DFT results

H_ad on the Al/Ru-terminated (110) facet of RuAl
functional: rev-vdW-DF2
shortest bond from adsorbate H to surface Ru: 1.81 Å